## alpha-quartz silicon dioxide, B interstitial defect (B(i))
r²SCAN with HSE06 band edges results
remark: a lower state may be missing; an unsure finite-size correction; the host's gap may be too narrow
transition level above valence band (+3/+1): 2.56 eV
transition level below conduction band (+3/+1): 5.24 eV

## ferroelectric LN in R3c, no. 161, substitutional Ru on the Nb site (Ru(Nb))
G₀W₀@r²SCAN + r²SCAN relaxation energies results
remark: less sure for a partly filled d or f shell; the host's gap is unsure; not converged with the cell's size; not checked against measurements
transition level above valence band (-2/-3): 4.14 eV

## 3C-silicon carbide, H–H defect pair (H(i)–H(i)), minimum-energy configuration at every charge state
DD-r²SCAN results
remark: the pair may not be bound; not checked against measurements
transition level above valence band (+2/0): 0.95 eV
pressure coefficient of the transition level's height above the valence band (+2/0): 11 meV/GPa
pressure coefficient of the transition level's depth below the conduction band (+2/0): -13 meV/GPa

## Si2ON2 in Cmc21, C on Si's site
HSE06 results
remark: the host's gap may be too narrow
transition level above valence band (0/-2): 5.21 eV
transition level below conduction band (0/-2): 1.39 eV

## wurtzite InN in P63mc, interstitial P
r²SCAN with HSE06 band edges + a hydrogenic model with r²SCAN's band mass results
remark: an unsure finite-size correction; a lower state may be missing; this method missed its lab check
transition level above valence band (+1/0): 0.67 eV
transition level below conduction band (+1/0): 0.01 eV

## alpha-silicon nitride in P31c, no. 159, substitutional Ir on the Si site (Ir(Si)), 6c Wyckoff site, 4 N neighbors, mean distance 1.74 Å
G₀W₀@r²SCAN + r²SCAN relaxation energies results
remark: spin-orbit coupling matters here, and is left out; less sure for a partly filled d or f shell; an unsure finite-size correction; the host's gap may be too narrow; not converged with the cell's size; not checked against measurements
transition level above valence band (-3/-4): 5.30 eV
transition level above valence band (-4/-5): 5.92 eV

## monoclinic hafnia in P2_1/c, no. 14, substitutional Mn on the Hf site (Mn(Hf)), μ_tot(q = +2) = 5 μB, μ_tot(q = +1) = 4 μB
HSE06 results
remark: the spin is unsure; the host itself traps this carrier about as well
transition level above valence band (+2/+1): 0.28 eV
transition level below conduction band (+2/+1): 5.44 eV

## Pd on Se's site in free-standing monolayer PdSe2 (pentagonal)
rev-vdW-DF2 results
remark: such values missed their lab check
transition level above valence band (0/-1): 1.47 eV
transition level below conduction band (0/-1): -0.07 eV
transition level relative to the vacuum level (0/-1): -4.13 eV